First-principles data

| crystal | space group | functional | mixing energy relative to AgInTe2 and AgInS2 in the I-42d structure [meV/atom] |
|---|---|---|---|
| AgInTeS | I212121 | GGA-PBEsol | 30.62 |